Relaxed structures from a DFT study of an adlayer of CO on Rh(100)

They can include metastable forms and reference structures, such as a clean host or a free molecule. Learned potentials proposed many of the starting structures, and made any amorphous part.

A slab (C16O16Rh80), relaxed in rev-vdW-DF2 with the first 48 atoms held:
112
Lattice="10.7803 0 0 0 10.7803 0 0 0 25" pbc="T T F"
Rh 0 0 6
Rh 2.695 0 6
Rh 5.39 0 6
Rh 8.085 0 6
Rh 0 2.695 6
Rh 2.695 2.695 6
Rh 5.39 2.695 6
Rh 8.085 2.695 6
Rh 0 5.39 6
Rh 2.695 5.39 6
Rh 5.39 5.39 6
Rh 8.085 5.39 6
Rh 0 8.085 6
Rh 2.695 8.085 6
Rh 5.39 8.085 6
Rh 8.085 8.085 6
Rh 1.347 1.347 7.906
Rh 4.043 1.347 7.906
Rh 6.738 1.347 7.906
Rh 9.433 1.347 7.906
Rh 1.347 4.043 7.906
Rh 4.043 4.043 7.906
Rh 6.738 4.043 7.906
Rh 9.433 4.043 7.906
Rh 1.347 6.738 7.906
Rh 4.043 6.738 7.906
Rh 6.738 6.738 7.906
Rh 9.433 6.738 7.906
Rh 1.347 9.433 7.906
Rh 4.043 9.433 7.906
Rh 6.738 9.433 7.906
Rh 9.433 9.433 7.906
Rh 0 0 9.811
Rh 2.695 0 9.811
Rh 5.39 0 9.811
Rh 8.085 0 9.811
Rh 0 2.695 9.811
Rh 2.695 2.695 9.811
Rh 5.39 2.695 9.811
Rh 8.085 2.695 9.811
Rh 0 5.39 9.811
Rh 2.695 5.39 9.811
Rh 5.39 5.39 9.811
Rh 8.085 5.39 9.811
Rh 0 8.085 9.811
Rh 2.695 8.085 9.811
Rh 5.39 8.085 9.811
Rh 8.085 8.085 9.811
Rh 1.338 1.347 11.713
Rh 4.033 1.347 11.713
Rh 6.728 1.347 11.713
Rh 9.423 1.347 11.713
Rh 1.357 4.043 11.713
Rh 4.053 4.043 11.713
Rh 6.748 4.043 11.713
Rh 9.443 4.043 11.713
Rh 1.338 6.738 11.713
Rh 4.033 6.738 11.713
Rh 6.728 6.738 11.713
Rh 9.423 6.738 11.713
Rh 1.357 9.433 11.713
Rh 4.053 9.433 11.713
Rh 6.748 9.433 11.713
Rh 9.443 9.433 11.713
Rh 0.001 -0.001 13.678
Rh 2.696 0 13.678
Rh 5.391 -0.001 13.678
Rh 8.086 0.001 13.678
Rh 0.001 2.694 13.678
Rh 2.696 2.696 13.678
Rh 5.391 2.694 13.678
Rh 8.086 2.696 13.678
Rh 0 5.389 13.678
Rh 2.696 5.391 13.678
Rh 5.391 5.389 13.678
Rh 8.086 5.391 13.678
Rh 0.001 8.084 13.678
Rh 2.696 8.086 13.678
Rh 5.391 8.084 13.678
Rh 8.086 8.086 13.678
C 2.437 1.349 15.177
C 5.132 1.347 15.177
C 7.827 1.349 15.177
C 10.523 1.347 15.177
C 0.263 4.043 15.176
C 2.958 4.044 15.176
C 5.653 4.043 15.176
C 8.348 4.044 15.176
C 2.438 6.739 15.177
C 5.133 6.738 15.177
C 7.828 6.74 15.177
C 10.523 6.738 15.177
C 0.264 9.433 15.176
C 2.958 9.434 15.176
C 5.653 9.433 15.176
C 8.348 9.434 15.176
O 2.274 1.348 16.328
O 4.969 1.347 16.328
O 7.664 1.347 16.328
O 10.359 1.347 16.328
O 0.428 4.042 16.327
O 3.123 4.043 16.327
O 5.818 4.042 16.327
O 8.513 4.043 16.328
O 2.275 6.737 16.328
O 4.97 6.737 16.328
O 7.665 6.738 16.328
O 10.36 6.737 16.328
O 0.429 9.432 16.327
O 3.124 9.433 16.327
O 5.819 9.432 16.327
O 8.514 9.433 16.328

A slab (C16O16Rh80), relaxed in rev-vdW-DF2 with the first 48 atoms held:
112
Lattice="10.7803 0 0 0 10.7803 0 0 0 25" pbc="T T F"
Rh 0 0 6
Rh 2.695 0 6
Rh 5.39 0 6
Rh 8.085 0 6
Rh 0 2.695 6
Rh 2.695 2.695 6
Rh 5.39 2.695 6
Rh 8.085 2.695 6
Rh 0 5.39 6
Rh 2.695 5.39 6
Rh 5.39 5.39 6
Rh 8.085 5.39 6
Rh 0 8.085 6
Rh 2.695 8.085 6
Rh 5.39 8.085 6
Rh 8.085 8.085 6
Rh 1.347 1.347 7.906
Rh 4.043 1.347 7.906
Rh 6.738 1.347 7.906
Rh 9.433 1.347 7.906
Rh 1.347 4.043 7.906
Rh 4.043 4.043 7.906
Rh 6.738 4.043 7.906
Rh 9.433 4.043 7.906
Rh 1.347 6.738 7.906
Rh 4.043 6.738 7.906
Rh 6.738 6.738 7.906
Rh 9.433 6.738 7.906
Rh 1.347 9.433 7.906
Rh 4.043 9.433 7.906
Rh 6.738 9.433 7.906
Rh 9.433 9.433 7.906
Rh 0 0 9.811
Rh 2.695 0 9.811
Rh 5.39 0 9.811
Rh 8.085 0 9.811
Rh 0 2.695 9.811
Rh 2.695 2.695 9.811
Rh 5.39 2.695 9.811
Rh 8.085 2.695 9.811
Rh 0 5.39 9.811
Rh 2.695 5.39 9.811
Rh 5.39 5.39 9.811
Rh 8.085 5.39 9.811
Rh 0 8.085 9.811
Rh 2.695 8.085 9.811
Rh 5.39 8.085 9.811
Rh 8.085 8.085 9.811
Rh 1.353 1.348 11.717
Rh 4.049 1.348 11.716
Rh 6.734 1.348 11.716
Rh 9.43 1.348 11.717
Rh 1.353 4.043 11.717
Rh 4.048 4.043 11.716
Rh 6.734 4.043 11.716
Rh 9.43 4.043 11.717
Rh 1.353 6.738 11.717
Rh 4.049 6.738 11.716
Rh 6.735 6.738 11.716
Rh 9.43 6.738 11.717
Rh 1.353 9.433 11.717
Rh 4.049 9.433 11.716
Rh 6.735 9.433 11.716
Rh 9.43 9.433 11.717
Rh 5.393 0 13.65
Rh 5.392 2.695 13.65
Rh 5.392 5.39 13.65
Rh 5.393 8.085 13.65
Rh 0.003 0.001 13.676
Rh 2.714 0 13.686
Rh 8.073 0 13.687
Rh 0.003 2.696 13.676
Rh 2.713 2.696 13.687
Rh 8.073 2.696 13.687
Rh 0.003 5.391 13.676
Rh 2.713 5.391 13.687
Rh 8.073 5.391 13.687
Rh 0.003 8.086 13.676
Rh 2.714 8.086 13.687
Rh 8.073 8.086 13.687
C 0.015 1.344 15.193
C 2.78 1.349 15.197
C 8.03 1.349 15.198
C 0.013 4.039 15.193
C 2.779 4.044 15.197
C 8.029 4.044 15.198
C 0.016 6.735 15.193
C 2.782 6.739 15.197
C 8.031 6.739 15.198
C 0.018 9.43 15.193
C 2.783 9.434 15.196
C 8.033 9.434 15.198
C 5.41 0.002 15.508
C 5.407 2.697 15.508
C 5.408 5.392 15.508
C 5.411 8.087 15.508
O 0.022 1.347 16.356
O 2.829 1.348 16.36
O 7.997 1.349 16.362
O 0.02 4.042 16.356
O 2.827 4.044 16.36
O 7.995 4.044 16.361
O 0.025 6.737 16.356
O 2.831 6.739 16.36
O 7.999 6.738 16.362
O 0.027 9.432 16.356
O 2.833 9.434 16.36
O 8.001 9.434 16.362
O 5.417 0.003 16.655
O 5.413 2.698 16.655
O 5.415 5.393 16.655
O 5.418 8.088 16.655

A slab (C16O16Rh80), relaxed in rev-vdW-DF2 with the first 48 atoms held:
112
Lattice="10.7803 0 0 0 10.7803 0 0 0 25" pbc="T T F"
Rh 0 0 6
Rh 2.695 0 6
Rh 5.39 0 6
Rh 8.085 0 6
Rh 0 2.695 6
Rh 2.695 2.695 6
Rh 5.39 2.695 6
Rh 8.085 2.695 6
Rh 0 5.39 6
Rh 2.695 5.39 6
Rh 5.39 5.39 6
Rh 8.085 5.39 6
Rh 0 8.085 6
Rh 2.695 8.085 6
Rh 5.39 8.085 6
Rh 8.085 8.085 6
Rh 1.347 1.347 7.906
Rh 4.043 1.347 7.906
Rh 6.738 1.347 7.906
Rh 9.433 1.347 7.906
Rh 1.347 4.043 7.906
Rh 4.043 4.043 7.906
Rh 6.738 4.043 7.906
Rh 9.433 4.043 7.906
Rh 1.347 6.738 7.906
Rh 4.043 6.738 7.906
Rh 6.738 6.738 7.906
Rh 9.433 6.738 7.906
Rh 1.347 9.433 7.906
Rh 4.043 9.433 7.906
Rh 6.738 9.433 7.906
Rh 9.433 9.433 7.906
Rh 0 0 9.811
Rh 2.695 0 9.811
Rh 5.39 0 9.811
Rh 8.085 0 9.811
Rh 0 2.695 9.811
Rh 2.695 2.695 9.811
Rh 5.39 2.695 9.811
Rh 8.085 2.695 9.811
Rh 0 5.39 9.811
Rh 2.695 5.39 9.811
Rh 5.39 5.39 9.811
Rh 8.085 5.39 9.811
Rh 0 8.085 9.811
Rh 2.695 8.085 9.811
Rh 5.39 8.085 9.811
Rh 8.085 8.085 9.811
Rh 1.353 1.349 11.72
Rh 4.046 1.349 11.72
Rh 6.743 1.349 11.72
Rh 9.437 1.349 11.72
Rh 1.352 4.044 11.72
Rh 4.046 4.044 11.72
Rh 6.743 4.044 11.72
Rh 9.437 4.044 11.72
Rh 1.352 6.739 11.72
Rh 4.046 6.739 11.72
Rh 6.743 6.739 11.72
Rh 9.437 6.739 11.72
Rh 1.353 9.434 11.72
Rh 4.046 9.434 11.72
Rh 6.743 9.434 11.72
Rh 9.437 9.434 11.72
Rh 0.005 0.002 13.642
Rh 5.395 0.002 13.642
Rh 0.005 2.697 13.642
Rh 5.395 2.697 13.642
Rh 0.005 5.392 13.642
Rh 5.395 5.392 13.642
Rh 0.005 8.087 13.642
Rh 5.395 8.087 13.642
Rh 2.703 0.002 13.701
Rh 8.094 0.002 13.701
Rh 2.703 2.697 13.701
Rh 8.094 2.697 13.701
Rh 2.703 5.392 13.701
Rh 8.094 5.392 13.701
Rh 2.703 8.087 13.701
Rh 8.094 8.087 13.701
C 2.75 1.352 15.207
C 8.14 1.352 15.206
C 2.75 4.047 15.206
C 8.14 4.047 15.206
C 2.75 6.742 15.206
C 8.14 6.742 15.207
C 2.75 9.438 15.206
C 8.14 9.437 15.206
C 0.063 0.013 15.498
C 5.454 0.013 15.498
C 0.063 2.708 15.498
C 5.453 2.708 15.498
C 0.063 5.403 15.498
C 5.453 5.403 15.498
C 0.063 8.098 15.498
C 5.453 8.098 15.498
O 2.779 1.352 16.373
O 8.169 1.352 16.372
O 2.779 4.047 16.372
O 8.169 4.047 16.373
O 2.779 6.742 16.372
O 8.169 6.742 16.373
O 2.779 9.437 16.373
O 8.169 9.437 16.372
O 0.086 0.016 16.646
O 5.476 0.016 16.646
O 0.086 2.711 16.646
O 5.476 2.711 16.646
O 0.086 5.406 16.646
O 5.476 5.406 16.646
O 0.086 8.101 16.646
O 5.476 8.101 16.646

A slab (C17O17Rh80), relaxed in rev-vdW-DF2 with the first 48 atoms held:
114
Lattice="10.7803 0 0 0 10.7803 0 0 0 25" pbc="T T F"
Rh 0 0 6
Rh 2.695 0 6
Rh 5.39 0 6
Rh 8.085 0 6
Rh 0 2.695 6
Rh 2.695 2.695 6
Rh 5.39 2.695 6
Rh 8.085 2.695 6
Rh 0 5.39 6
Rh 2.695 5.39 6
Rh 5.39 5.39 6
Rh 8.085 5.39 6
Rh 0 8.085 6
Rh 2.695 8.085 6
Rh 5.39 8.085 6
Rh 8.085 8.085 6
Rh 1.347 1.347 7.906
Rh 4.043 1.347 7.906
Rh 6.738 1.347 7.906
Rh 9.433 1.347 7.906
Rh 1.347 4.043 7.906
Rh 4.043 4.043 7.906
Rh 6.738 4.043 7.906
Rh 9.433 4.043 7.906
Rh 1.347 6.738 7.906
Rh 4.043 6.738 7.906
Rh 6.738 6.738 7.906
Rh 9.433 6.738 7.906
Rh 1.347 9.433 7.906
Rh 4.043 9.433 7.906
Rh 6.738 9.433 7.906
Rh 9.433 9.433 7.906
Rh 0 0 9.811
Rh 2.695 0 9.811
Rh 5.39 0 9.811
Rh 8.085 0 9.811
Rh 0 2.695 9.811
Rh 2.695 2.695 9.811
Rh 5.39 2.695 9.811
Rh 8.085 2.695 9.811
Rh 0 5.39 9.811
Rh 2.695 5.39 9.811
Rh 5.39 5.39 9.811
Rh 8.085 5.39 9.811
Rh 0 8.085 9.811
Rh 2.695 8.085 9.811
Rh 5.39 8.085 9.811
Rh 8.085 8.085 9.811
Rh 1.342 1.345 11.72
Rh 4.047 1.346 11.72
Rh 6.734 1.342 11.723
Rh 9.438 1.342 11.724
Rh 1.346 4.04 11.716
Rh 4.041 4.04 11.715
Rh 6.737 4.045 11.709
Rh 9.432 4.045 11.708
Rh 1.346 6.741 11.716
Rh 4.042 6.741 11.716
Rh 6.736 6.736 11.709
Rh 9.431 6.735 11.708
Rh 1.342 9.435 11.72
Rh 4.048 9.435 11.72
Rh 6.732 9.439 11.724
Rh 9.437 9.438 11.723
Rh 8.086 0 13.632
Rh 2.695 2.705 13.626
Rh 8.085 2.699 13.636
Rh 2.692 5.39 13.635
Rh 8.083 5.391 13.647
Rh 2.693 8.075 13.626
Rh 8.083 8.082 13.637
Rh 2.696 0 13.704
Rh 5.399 2.71 13.693
Rh 10.77 2.708 13.701
Rh 0.001 5.39 13.689
Rh 5.384 5.391 13.692
Rh 5.398 8.073 13.698
Rh 10.769 8.071 13.696
Rh 5.4 0.003 13.845
Rh 10.773 10.779 13.846
C 5.76 1.51 15.223
C 10.44 1.499 15.233
C 0.033 4.075 15.199
C 5.301 4.068 15.195
C 0.042 6.708 15.197
C 5.312 6.71 15.198
C 5.735 9.28 15.229
C 10.419 9.275 15.227
C 3.885 0.023 15.255
C 1.512 10.76 15.256
C 8.088 0.001 15.493
C 2.663 2.623 15.484
C 8.102 2.818 15.488
C 2.669 5.391 15.494
C 8.03 5.391 15.501
C 8.077 7.964 15.489
C 2.699 8.159 15.484
O 3.888 0.036 16.417
O 5.9 1.523 16.378
O 10.31 1.507 16.389
O 0.051 4.075 16.366
O 5.251 4.061 16.361
O 0.066 6.712 16.363
O 5.27 6.714 16.364
O 5.867 9.27 16.386
O 10.281 9.264 16.382
O 1.51 10.749 16.418
O 8.088 0.001 16.639
O 2.647 2.576 16.632
O 8.11 2.84 16.635
O 2.659 5.391 16.642
O 8 5.391 16.649
O 8.076 7.943 16.636
O 2.702 8.205 16.632

A slab (C17O17Rh80), relaxed in rev-vdW-DF2 with the first 48 atoms held:
114
Lattice="10.7803 0 0 0 10.7803 0 0 0 25" pbc="T T F"
Rh 0 0 6
Rh 2.695 0 6
Rh 5.39 0 6
Rh 8.085 0 6
Rh 0 2.695 6
Rh 2.695 2.695 6
Rh 5.39 2.695 6
Rh 8.085 2.695 6
Rh 0 5.39 6
Rh 2.695 5.39 6
Rh 5.39 5.39 6
Rh 8.085 5.39 6
Rh 0 8.085 6
Rh 2.695 8.085 6
Rh 5.39 8.085 6
Rh 8.085 8.085 6
Rh 1.347 1.347 7.906
Rh 4.043 1.347 7.906
Rh 6.738 1.347 7.906
Rh 9.433 1.347 7.906
Rh 1.347 4.043 7.906
Rh 4.043 4.043 7.906
Rh 6.738 4.043 7.906
Rh 9.433 4.043 7.906
Rh 1.347 6.738 7.906
Rh 4.043 6.738 7.906
Rh 6.738 6.738 7.906
Rh 9.433 6.738 7.906
Rh 1.347 9.433 7.906
Rh 4.043 9.433 7.906
Rh 6.738 9.433 7.906
Rh 9.433 9.433 7.906
Rh 0 0 9.811
Rh 2.695 0 9.811
Rh 5.39 0 9.811
Rh 8.085 0 9.811
Rh 0 2.695 9.811
Rh 2.695 2.695 9.811
Rh 5.39 2.695 9.811
Rh 8.085 2.695 9.811
Rh 0 5.39 9.811
Rh 2.695 5.39 9.811
Rh 5.39 5.39 9.811
Rh 8.085 5.39 9.811
Rh 0 8.085 9.811
Rh 2.695 8.085 9.811
Rh 5.39 8.085 9.811
Rh 8.085 8.085 9.811
Rh 1.342 1.35 11.72
Rh 4.048 1.35 11.72
Rh 6.734 1.353 11.723
Rh 9.438 1.353 11.723
Rh 1.342 4.04 11.721
Rh 4.048 4.04 11.72
Rh 6.734 4.037 11.723
Rh 9.438 4.037 11.723
Rh 1.347 6.735 11.716
Rh 4.042 6.735 11.716
Rh 6.737 6.74 11.709
Rh 9.432 6.74 11.709
Rh 1.347 9.435 11.716
Rh 4.042 9.435 11.716
Rh 6.737 9.43 11.709
Rh 9.432 9.43 11.709
Rh 8.086 2.695 13.632
Rh 2.695 5.401 13.627
Rh 8.085 5.394 13.637
Rh 2.695 8.085 13.635
Rh 8.086 8.085 13.649
Rh 2.695 10.77 13.627
Rh 8.085 10.777 13.637
Rh 2.697 2.695 13.705
Rh 5.4 5.404 13.696
Rh 10.77 5.404 13.699
Rh 0.002 8.085 13.69
Rh 5.385 8.085 13.692
Rh 5.399 10.767 13.697
Rh 10.77 10.766 13.698
Rh 5.4 2.695 13.846
Rh 10.773 2.695 13.846
C 5.746 1.191 15.227
C 10.427 1.192 15.228
C 5.749 4.2 15.227
C 10.431 4.197 15.229
C 0.047 6.768 15.198
C 5.314 6.765 15.197
C 0.048 9.402 15.198
C 5.316 9.405 15.198
C 1.512 2.691 15.256
C 3.885 2.698 15.256
C 2.689 0.074 15.485
C 8.088 2.695 15.494
C 2.683 5.315 15.485
C 8.091 5.512 15.489
C 2.679 8.085 15.494
C 8.043 8.085 15.503
C 8.087 10.658 15.489
O 5.882 1.18 16.384
O 10.293 1.181 16.384
O 1.509 2.69 16.419
O 3.888 2.699 16.419
O 5.886 4.212 16.383
O 10.298 4.207 16.386
O 0.072 6.766 16.364
O 5.272 6.76 16.363
O 0.075 9.405 16.364
O 5.274 9.41 16.363
O 2.687 0.121 16.633
O 8.088 2.695 16.64
O 2.679 5.268 16.633
O 8.095 5.532 16.636
O 2.673 8.085 16.642
O 8.089 10.637 16.635
O 8.021 8.085 16.652

A slab (C17O17Rh80), relaxed in rev-vdW-DF2 with the first 48 atoms held:
114
Lattice="10.7803 0 0 0 10.7803 0 0 0 25" pbc="T T F"
Rh 0 0 6
Rh 2.695 0 6
Rh 5.39 0 6
Rh 8.085 0 6
Rh 0 2.695 6
Rh 2.695 2.695 6
Rh 5.39 2.695 6
Rh 8.085 2.695 6
Rh 0 5.39 6
Rh 2.695 5.39 6
Rh 5.39 5.39 6
Rh 8.085 5.39 6
Rh 0 8.085 6
Rh 2.695 8.085 6
Rh 5.39 8.085 6
Rh 8.085 8.085 6
Rh 1.347 1.347 7.906
Rh 4.043 1.347 7.906
Rh 6.738 1.347 7.906
Rh 9.433 1.347 7.906
Rh 1.347 4.043 7.906
Rh 4.043 4.043 7.906
Rh 6.738 4.043 7.906
Rh 9.433 4.043 7.906
Rh 1.347 6.738 7.906
Rh 4.043 6.738 7.906
Rh 6.738 6.738 7.906
Rh 9.433 6.738 7.906
Rh 1.347 9.433 7.906
Rh 4.043 9.433 7.906
Rh 6.738 9.433 7.906
Rh 9.433 9.433 7.906
Rh 0 0 9.811
Rh 2.695 0 9.811
Rh 5.39 0 9.811
Rh 8.085 0 9.811
Rh 0 2.695 9.811
Rh 2.695 2.695 9.811
Rh 5.39 2.695 9.811
Rh 8.085 2.695 9.811
Rh 0 5.39 9.811
Rh 2.695 5.39 9.811
Rh 5.39 5.39 9.811
Rh 8.085 5.39 9.811
Rh 0 8.085 9.811
Rh 2.695 8.085 9.811
Rh 5.39 8.085 9.811
Rh 8.085 8.085 9.811
Rh 1.343 1.347 11.708
Rh 4.031 1.347 11.707
Rh 6.718 1.347 11.702
Rh 9.419 1.339 11.71
Rh 1.344 4.043 11.708
Rh 4.031 4.043 11.707
Rh 6.718 4.043 11.702
Rh 9.419 4.051 11.71
Rh 1.338 6.748 11.723
Rh 4.053 6.74 11.707
Rh 6.748 6.746 11.725
Rh 9.431 6.748 11.738
Rh 1.337 9.422 11.723
Rh 4.053 9.431 11.707
Rh 6.748 9.425 11.725
Rh 9.431 9.423 11.738
Rh 5.377 0.003 13.64
Rh 5.367 2.695 13.637
Rh 5.378 5.388 13.64
Rh 2.735 8.085 13.649
Rh 5.41 8.085 13.642
Rh 8.05 0.014 13.687
Rh 10.775 0.017 13.669
Rh 2.674 2.695 13.704
Rh 8.038 2.696 13.65
Rh 10.747 2.696 13.654
Rh 2.707 5.391 13.678
Rh 8.051 5.377 13.687
Rh 10.776 5.376 13.669
Rh 2.706 10.778 13.679
Rh 0.043 8.087 13.912
Rh 8.087 8.086 13.9
C 2.563 1.34 15.195
C 7.837 1.401 15.164
C 10.547 1.391 15.163
C 2.567 4.049 15.195
C 7.844 3.989 15.164
C 10.554 4.004 15.164
C 0.412 6.485 15.24
C 7.697 6.542 15.239
C 2.951 6.757 15.152
C 2.945 9.412 15.154
C 7.697 9.629 15.239
C 0.407 9.691 15.242
C 9.478 8.085 15.382
C 5.228 0.081 15.49
C 5.13 2.695 15.479
C 5.234 5.308 15.491
C 5.402 8.086 15.502
O 7.699 1.418 16.319
O 10.421 1.389 16.32
O 7.709 3.973 16.32
O 10.432 4.006 16.32
O 3.07 6.774 16.309
O 3.063 9.393 16.311
O 2.477 1.316 16.356
O 2.485 4.074 16.356
O 0.587 6.42 16.387
O 7.526 6.511 16.39
O 7.526 9.66 16.39
O 0.58 9.757 16.389
O 9.473 8.085 16.544
O 5.173 0.099 16.635
O 5.034 2.695 16.623
O 5.179 5.29 16.635
O 5.396 8.086 16.648

A slab (C17O17Rh80), relaxed in rev-vdW-DF2 with the first 48 atoms held:
114
Lattice="10.7803 0 0 0 10.7803 0 0 0 25" pbc="T T F"
Rh 0 0 6
Rh 2.695 0 6
Rh 5.39 0 6
Rh 8.085 0 6
Rh 0 2.695 6
Rh 2.695 2.695 6
Rh 5.39 2.695 6
Rh 8.085 2.695 6
Rh 0 5.39 6
Rh 2.695 5.39 6
Rh 5.39 5.39 6
Rh 8.085 5.39 6
Rh 0 8.085 6
Rh 2.695 8.085 6
Rh 5.39 8.085 6
Rh 8.085 8.085 6
Rh 1.347 1.347 7.906
Rh 4.043 1.347 7.906
Rh 6.738 1.347 7.906
Rh 9.433 1.347 7.906
Rh 1.347 4.043 7.906
Rh 4.043 4.043 7.906
Rh 6.738 4.043 7.906
Rh 9.433 4.043 7.906
Rh 1.347 6.738 7.906
Rh 4.043 6.738 7.906
Rh 6.738 6.738 7.906
Rh 9.433 6.738 7.906
Rh 1.347 9.433 7.906
Rh 4.043 9.433 7.906
Rh 6.738 9.433 7.906
Rh 9.433 9.433 7.906
Rh 0 0 9.811
Rh 2.695 0 9.811
Rh 5.39 0 9.811
Rh 8.085 0 9.811
Rh 0 2.695 9.811
Rh 2.695 2.695 9.811
Rh 5.39 2.695 9.811
Rh 8.085 2.695 9.811
Rh 0 5.39 9.811
Rh 2.695 5.39 9.811
Rh 5.39 5.39 9.811
Rh 8.085 5.39 9.811
Rh 0 8.085 9.811
Rh 2.695 8.085 9.811
Rh 5.39 8.085 9.811
Rh 8.085 8.085 9.811
Rh 1.343 1.345 11.708
Rh 4.03 1.349 11.7
Rh 6.739 1.338 11.704
Rh 9.436 1.342 11.71
Rh 1.343 4.045 11.708
Rh 4.03 4.041 11.7
Rh 9.436 4.048 11.71
Rh 6.739 4.052 11.704
Rh 1.358 6.741 11.708
Rh 4.053 6.74 11.712
Rh 6.758 6.753 11.74
Rh 9.414 6.757 11.745
Rh 1.358 9.43 11.708
Rh 4.053 9.431 11.712
Rh 6.758 9.418 11.74
Rh 9.414 9.413 11.745
Rh 2.699 0.005 13.642
Rh 2.684 2.695 13.639
Rh 5.354 2.695 13.641
Rh 8.068 2.695 13.646
Rh 2.699 5.385 13.643
Rh 2.71 8.085 13.641
Rh 5.381 0.008 13.652
Rh 8.093 0.011 13.693
Rh 10.778 2.695 13.696
Rh 0.031 5.396 13.676
Rh 5.381 5.382 13.652
Rh 8.093 5.38 13.693
Rh 0.034 8.085 13.658
Rh 5.387 8.085 13.713
Rh 0.031 10.774 13.676
Rh 8.067 8.085 14.316
C 5.195 1.377 15.149
C 5.195 4.014 15.149
C 0.394 6.763 15.134
C 0.393 9.408 15.134
C 10.75 1.346 15.192
C 7.882 1.426 15.162
C 7.882 3.965 15.162
C 10.75 4.045 15.192
C 5.322 6.664 15.173
C 5.322 9.507 15.173
C 8.646 6.319 15.308
C 8.646 9.852 15.308
C 2.737 0.041 15.499
C 2.52 2.695 15.489
C 2.737 5.349 15.499
C 2.92 8.085 15.487
C 7.409 8.085 16.08
O 5.092 1.39 16.308
O 7.763 1.431 16.319
O 5.092 4 16.308
O 7.762 3.959 16.319
O 5.259 6.617 16.339
O 0.574 6.779 16.285
O 0.573 9.392 16.285
O 5.259 9.553 16.339
O 10.717 1.323 16.356
O 10.718 4.067 16.356
O 8.921 6.162 16.434
O 8.92 10.008 16.434
O 2.755 0.045 16.645
O 2.452 2.695 16.635
O 2.755 5.345 16.645
O 2.987 8.085 16.631
O 7.238 8.084 17.206

A slab (C18O18Rh80), relaxed in rev-vdW-DF2 with the first 48 atoms held:
116
Lattice="10.7803 0 0 0 10.7803 0 0 0 25" pbc="T T F"
Rh 0 0 6
Rh 2.695 0 6
Rh 5.39 0 6
Rh 8.085 0 6
Rh 0 2.695 6
Rh 2.695 2.695 6
Rh 5.39 2.695 6
Rh 8.085 2.695 6
Rh 0 5.39 6
Rh 2.695 5.39 6
Rh 5.39 5.39 6
Rh 8.085 5.39 6
Rh 0 8.085 6
Rh 2.695 8.085 6
Rh 5.39 8.085 6
Rh 8.085 8.085 6
Rh 1.347 1.347 7.906
Rh 4.043 1.347 7.906
Rh 6.738 1.347 7.906
Rh 9.433 1.347 7.906
Rh 1.347 4.043 7.906
Rh 4.043 4.043 7.906
Rh 6.738 4.043 7.906
Rh 9.433 4.043 7.906
Rh 1.347 6.738 7.906
Rh 4.043 6.738 7.906
Rh 6.738 6.738 7.906
Rh 9.433 6.738 7.906
Rh 1.347 9.433 7.906
Rh 4.043 9.433 7.906
Rh 6.738 9.433 7.906
Rh 9.433 9.433 7.906
Rh 0 0 9.811
Rh 2.695 0 9.811
Rh 5.39 0 9.811
Rh 8.085 0 9.811
Rh 0 2.695 9.811
Rh 2.695 2.695 9.811
Rh 5.39 2.695 9.811
Rh 8.085 2.695 9.811
Rh 0 5.39 9.811
Rh 2.695 5.39 9.811
Rh 5.39 5.39 9.811
Rh 8.085 5.39 9.811
Rh 0 8.085 9.811
Rh 2.695 8.085 9.811
Rh 5.39 8.085 9.811
Rh 8.085 8.085 9.811
Rh 1.339 1.356 11.712
Rh 4.043 1.353 11.707
Rh 6.741 1.353 11.716
Rh 9.443 1.351 11.723
Rh 1.347 4.037 11.707
Rh 4.051 4.034 11.712
Rh 6.727 4.039 11.723
Rh 9.429 4.037 11.717
Rh 1.351 6.743 11.716
Rh 4.053 6.741 11.723
Rh 6.729 6.746 11.712
Rh 9.434 6.743 11.707
Rh 1.337 9.429 11.723
Rh 4.039 9.427 11.717
Rh 6.737 9.427 11.707
Rh 9.441 9.424 11.712
Rh 5.39 -0.001 13.643
Rh 8.086 0.005 13.618
Rh 8.086 2.695 13.636
Rh 0 5.389 13.643
Rh 2.696 5.395 13.617
Rh 8.083 5.385 13.618
Rh 2.696 8.085 13.636
Rh 2.693 10.775 13.618
Rh -0.001 -0.001 13.723
Rh 2.696 2.695 13.722
Rh 5.39 5.389 13.724
Rh 8.086 8.085 13.722
Rh 5.406 2.681 13.839
Rh 10.766 2.707 13.84
Rh 0.016 8.071 13.839
Rh 5.376 8.097 13.84
C 5.896 1.168 15.166
C 10.454 1.25 15.242
C 5.713 4.136 15.242
C 10.282 4.22 15.169
C 0.506 6.558 15.166
C 5.064 6.641 15.242
C 0.323 9.527 15.242
C 4.892 9.61 15.169
C 3.901 2.55 15.254
C 1.492 2.831 15.255
C 9.291 7.94 15.254
C 6.882 8.221 15.256
C 2.54 0.214 15.458
C 8.087 2.695 15.499
C 2.851 5.166 15.456
C 7.93 5.604 15.458
C 2.697 8.086 15.499
C 8.241 10.556 15.456
O 6.061 1.113 16.319
O 10.118 4.276 16.321
O 0.671 6.503 16.319
O 4.729 9.666 16.321
O 10.338 1.245 16.401
O 3.914 2.473 16.414
O 1.479 2.903 16.416
O 5.828 4.141 16.401
O 4.948 6.635 16.401
O 9.304 7.863 16.414
O 6.87 8.293 16.416
O 0.438 9.531 16.4
O 2.484 0.301 16.6
O 8.087 2.696 16.644
O 2.908 5.077 16.598
O 7.874 5.691 16.6
O 2.697 8.086 16.644
O 8.298 10.467 16.598
